DFT results

Task: estimate the HSE06 on r2SCAN geometries result for an In atom (bonded to 6 O; 3.71 Å from the defect) at an O vacancy holding two H (charge 0; as two H on metals; the missing O was bonded to 4 In; nearest metals In at 2.3 Å, In at 2.6 Å, In at 2.6 Å, In at 2.8 Å and Zn at 3.0 Å) in amorphous In-Zn-O with In:Zn = 1:2 (remark: such values missed their lab check, which had only other elements; a learned potential made the glass).
Answer: ¹¹⁵In NQCC (C_Q) 103 MHz

Q: What does r2SCAN give for an In atom (bonded to 6 O; 3.78 Å from the defect) at an O vacancy holding two H (charge +2; as one H on metal and a hydroxyl; the missing O was bonded to 4 In; nearest metals In at 2.0 Å, In at 2.1 Å, In at 2.7 Å, In at 2.8 Å and In at 3.8 Å) in amorphous form of In₂O₃ (remark: such values missed their lab check, which had only other elements; a learned potential made the glass)?
A: The ¹¹⁵In NQCC (C_Q) is 155 MHz and the quadrupole asymmetry parameter η is 0.14.

Q: What does r2SCAN give for an In atom (bonded to 5 O; to 6 O without the defect; 2.64 Å from the defect) at an O vacancy (charge 0; the missing O was bonded to 2 In, 1 Ga and 1 Zn; nearest metals Ga at 2.0 Å, Zn at 2.5 Å, In at 2.6 Å, In at 2.9 Å and Zn at 3.3 Å) in amorphous InGaZnO₄ with a low mass density of 4.75 g cm⁻³ (remark: such values missed their lab check, which had only other elements; a learned potential made the glass)?
A: The ¹¹⁵In NQCC (C_Q) is 268 MHz and the quadrupole asymmetry parameter η is 0.21.

Task: estimate the LAK on r2SCAN geometries result for an In atom (bonded to 5 O; to 6 O without the defect; 2.69 Å from the defect) at an O vacancy holding two H (charge +2; as one H on metal and a hydroxyl; the missing O was bonded to 2 In and 2 Ga; nearest metals Ga at 2.0 Å, In at 2.2 Å, Ga at 2.2 Å, In at 2.7 Å and Ga at 3.4 Å) in amorphous In-Ga-O with In:Ga = 3:1 (remark: such values missed their lab check, which had only other elements; a learned potential made the glass; the sign means little, as η is near 1).
Answer: ¹¹⁵In NQCC (C_Q) 254 MHz

Q: What does r2SCAN give for an In atom (bonded to 5 O; 2.50 Å from the defect) at interstitial H (charge +1; as a hydroxyl; nearest metals In at 2.5 Å, In at 2.6 Å, In at 2.7 Å, In at 2.9 Å and In at 3.0 Å) in amorphous In-Zn-O with In:Zn = 5:1 (remark: such values missed their lab check, which had only other elements; a learned potential made the glass)?
A: The ¹¹⁵In NQCC (C_Q) is 323 MHz and the quadrupole asymmetry parameter η is 0.05.

Task: estimate the HSE06 on r2SCAN geometries result for an In atom (bonded to 6 O; 3.43 Å from the defect) at an O vacancy (charge 0; the missing O was bonded to 2 In and 2 Zn; nearest metals Zn at 1.6 Å, In at 2.0 Å, Zn at 2.1 Å, In at 2.3 Å and Zn at 3.4 Å) in amorphous In-Zn-O with In:Zn = 1:1 (remark: such values missed their lab check, which had only other elements; a learned potential made the glass; it may ionize in a larger cell).
Answer: ¹¹⁵In NQCC (C_Q) 202 MHz

Q: What does HSE06 on r2SCAN geometries give for an In atom (bonded to 4 O; to 5 O without the defect; 3.45 Å from the defect) at an O vacancy holding two H (charge 0; as two H on metals; the missing O was bonded to 2 Ga and 1 Zn; nearest metals Ga at 1.9 Å, Zn at 1.9 Å, Ga at 2.2 Å, Ga at 2.8 Å and In at 3.6 Å) in amorphous 2:1:1 indium-gallium-zinc oxide (remark: such values missed their lab check, which had only other elements; a learned potential made the glass; includes a lasting rearrangement of the glass)?
A: The ¹¹⁵In NQCC (C_Q) is -234 MHz.

Q: What does HSE06 on r2SCAN geometries give for an In atom (with a share of the trapped electrons; neighbours O at 2.10, 2.15, 2.17 and 2.29 Å; nearest metal Zn at 3.18 Å; 3.62 Å from the defect) at interstitial H (charge -1; as a hydroxyl; nearest metals Zn at 2.3 Å, Zn at 2.5 Å, Zn at 2.7 Å, In at 2.7 Å and In at 2.8 Å) in amorphous 4:2:3 indium-gallium-zinc oxide (remark: such values missed their lab check, which had only other elements; a learned potential made the glass; it may ionize in a larger cell; metals trap two of the electrons, and in HSE06 such forms are almost never as stable as charge +1)?
A: The ¹¹⁵In NQCC (C_Q) is 273 MHz and the quadrupole asymmetry parameter η is 0.50.

Task: estimate the LAK on r2SCAN geometries result for an In atom (with a share of the trapped electrons; neighbours O at 2.16, 2.18 and 2.22 Å; nearest metal In at 2.90 Å; 2.62 Å from the defect) at interstitial H (charge -1; as a hydroxyl; nearest metals In at 2.4 Å, In at 2.5 Å, In at 2.5 Å, In at 2.6 Å and In at 3.1 Å) in amorphous In-Ga-Zn oxide (In:Ga:Zn = 10:1:1) (remark: such values missed their lab check, which had only other elements; a learned potential made the glass; it may ionize in a larger cell; metals trap two of the electrons, and in HSE06 such forms are almost never as stable as charge +1; includes a lasting rearrangement of the glass).
Answer: ¹¹⁵In NQCC (C_Q) -232 MHz and quadrupole asymmetry parameter η 0.75

Task: estimate the LAK on r2SCAN geometries result for an In atom (with a share of the trapped electrons; neighbours O at 2.15, 2.15, 2.28 and 2.35 Å; nearest metal In at 2.94 Å; 2.03 Å from the defect) at an O vacancy (charge 0; the missing O was bonded to 2 In and 2 Ga; nearest metals In at 2.0 Å, In at 2.0 Å, Ga at 2.1 Å, Ga at 2.5 Å and Ga at 3.1 Å) in amorphous In-Ga-O with In:Ga = 1:5 (remark: such values missed their lab check, which had only other elements; a learned potential made the glass).
Answer: ¹¹⁵In NQCC (C_Q) 260 MHz and quadrupole asymmetry parameter η 0.75

Q: What does LAK on r2SCAN geometries give for an In atom (bonded to 6 O; to 5 O without the defect; 3.96 Å from the defect) at an O vacancy (charge 0; the missing O was bonded to 1 In, 1 Ga and 2 Zn; nearest metals In at 1.4 Å, Zn at 1.8 Å, Zn at 2.6 Å, Ga at 3.0 Å and Ga at 3.6 Å) in amorphous In-Ga-Zn oxide (In:Ga:Zn = 3:1:2) (remark: such values missed their lab check, which had only other elements; a learned potential made the glass)?
A: The ¹¹⁵In NQCC (C_Q) is 138 MHz.

Task: estimate the LAK on r2SCAN geometries result for an In atom (bonded to 5 O; 3.39 Å from the defect) at an O vacancy holding one H (charge +1; as H on metal; the missing O was bonded to 2 In and 2 Ga; nearest metals In at 2.2 Å, Ga at 2.4 Å, Ga at 2.4 Å, In at 2.8 Å and Ga at 3.4 Å) in amorphous In-Ga-O with In:Ga = 1:1 (remark: such values missed their lab check, which had only other elements; a learned potential made the glass).
Answer: ¹¹⁵In NQCC (C_Q) -170 MHz

Task: estimate the LAK on r2SCAN geometries result for an In atom (bonded to 5 O; 3.37 Å from the defect) at an O vacancy (charge 0; the missing O was bonded to 3 In; nearest metals In at 1.3 Å, In at 2.2 Å, In at 3.0 Å, Zn at 3.3 Å and In at 3.3 Å) in amorphous 5:1:6 indium-gallium-zinc oxide (remark: such values missed their lab check, which had only other elements; a learned potential made the glass; includes a lasting rearrangement of the glass; the sign means little, as η is near 1).
Answer: ¹¹⁵In NQCC (C_Q) -145 MHz

Task: estimate the LAK on r2SCAN geometries result for an In atom (bonded to 6 O at 2.08 to 2.27 Å) in amorphous In-Ga oxide (In:Ga = 2:1) (defect-free, quenched sample 2) (remark: such values missed their lab check, which had only other elements; a learned potential made the glass).
Answer: ¹¹⁵In NQCC (C_Q) -191 MHz

Task: estimate the LAK on r2SCAN geometries result for an In atom (with a share of the trapped electrons; neighbours O at 2.10, 2.23, 2.36 and 2.37 Å; nearest metal Zn at 2.81 Å; 5.36 Å from the defect) at interstitial H (charge -1; as a hydroxyl; nearest metals Ga at 2.5 Å, Ga at 2.6 Å, Zn at 2.7 Å, Zn at 2.7 Å and Zn at 3.0 Å) in amorphous 2:1:2 indium-gallium-zinc oxide (remark: such values missed their lab check, which had only other elements; a learned potential made the glass; it may ionize in a larger cell; metals trap two of the electrons, and in HSE06 such forms are almost never as stable as charge +1; includes a lasting rearrangement of the glass).
Answer: ¹¹⁵In NQCC (C_Q) -323 MHz and quadrupole asymmetry parameter η 0.58

Q: What does r2SCAN with semicore states give for an In atom (bonded to 5 O at 2.03 to 2.24 Å) in amorphous In-Zn-O with In:Zn = 1:3 (pristine, quenched model 3) (remark: such values missed their lab check, which had only other elements; a learned potential made the glass)?
A: The ¹¹⁵In NQCC (C_Q) is 122 MHz.

Task: estimate the LAK on r2SCAN geometries result for an In atom (bonded to 4 O; to 5 O without the defect; 2.32 Å from the defect) at an O vacancy (charge +2; the missing O was bonded to 1 In, 1 Ga and 2 Zn; nearest metals Zn at 1.7 Å, In at 2.3 Å, Ga at 2.5 Å, Zn at 3.1 Å and Zn at 3.3 Å) in amorphous 1:1:2 indium-gallium-zinc oxide (remark: such values missed their lab check, which had only other elements; a learned potential made the glass; includes a lasting rearrangement of the glass).
Answer: ¹¹⁵In NQCC (C_Q) 256 MHz

Task: estimate the LAK on r2SCAN geometries result for an In atom (bonded to 6 O; 2.11 Å from the defect) at an O vacancy (charge +2; the missing O was bonded to 3 In and 1 Ga; nearest metals Ga at 1.6 Å, In at 2.1 Å, In at 2.5 Å, In at 2.8 Å and In at 3.3 Å) in amorphous 4:1:1 indium-gallium-zinc oxide (remark: such values missed their lab check, which had only other elements; a learned potential made the glass).
Answer: ¹¹⁵In NQCC (C_Q) -113 MHz

Q: What does HSE06 on r2SCAN geometries give for an In atom (bonded to 4 O; to 5 O without the defect; 2.17 Å from the defect) at an O vacancy (charge +2; the missing O was bonded to 1 In and 3 Zn; nearest metals Zn at 1.9 Å, Zn at 2.1 Å, In at 2.2 Å, Zn at 2.5 Å and Zn at 3.6 Å) in amorphous 1:1:4 indium-gallium-zinc oxide (remark: such values missed their lab check, which had only other elements; a learned potential made the glass)?
A: The ¹¹⁵In NQCC (C_Q) is -154 MHz.

Task: estimate the HSE06 on r2SCAN geometries result for an In atom (bonded to 5 O; 2.47 Å from the defect) at an O vacancy holding two H (charge +2; as one H on metal and a hydroxyl; the missing O was bonded to 2 In and 2 Zn; nearest metals In at 2.0 Å, Zn at 2.2 Å, In at 2.4 Å, Zn at 2.7 Å and Zn at 3.1 Å) in amorphous 3:1:1 indium-gallium-zinc oxide (remark: such values missed their lab check, which had only other elements; a learned potential made the glass).
Answer: ¹¹⁵In NQCC (C_Q) -124 MHz

Task: estimate the r2SCAN result for an In atom (bonded to 6 O at 2.01 to 2.39 Å) in amorphous 1:4:1 indium-gallium-zinc oxide (pristine, quenched model 1) (remark: such values missed their lab check, which had only other elements; a learned potential made the glass).
Answer: ¹¹⁵In NQCC (C_Q) -326 MHz and quadrupole asymmetry parameter η 0.74

Q: What does HSE06 on r2SCAN geometries give for an In atom (bonded to 5 O at 2.04 to 2.25 Å) in amorphous 2:3:1 indium-gallium-zinc oxide (pristine, quenched model 2) (remark: such values missed their lab check, which had only other elements; a learned potential made the glass)?
A: The ¹¹⁵In NQCC (C_Q) is 164 MHz.

Q: What does r2SCAN give for an In atom (bonded to 5 O and 1 H; to 6 O without the defect; 2.03 Å from the defect) at an O vacancy holding two H (charge 0; as two H on metals; the missing O was bonded to 1 In, 1 Ga and 2 Zn; nearest metals Zn at 1.7 Å, Ga at 1.9 Å, Zn at 2.3 Å, In at 2.4 Å and Zn at 3.5 Å) in amorphous 1:3:2 indium-gallium-zinc oxide (remark: such values missed their lab check, which had only other elements; a learned potential made the glass)?
A: The ¹¹⁵In NQCC (C_Q) is 145 MHz and the quadrupole asymmetry parameter η is 0.86.